r2SCAN run on H2O6PuSb in P-1 finished: Pu magnetic moment = 2.76 Bohr magnetons
r2SCAN run on MnAlSi in P4/nmm finished: Mn magnetic moment = 2.20 Bohr magnetons, Al magnetic moment = -0.03 Bohr magnetons, Si magnetic moment = -0.08 Bohr magnetons
r2SCAN+U run on barium nickel tin oxide Ba3NiSn2O9 in P-3m1 finished: Ni magnetic moment = 1.09 Bohr magnetons
r2SCAN run on barium neptunium vanadium sulfide Ba2NpVS6 in C2/m finished: Np magnetic moment = 2.57 Bohr magnetons, V magnetic moment = 1.47 Bohr magnetons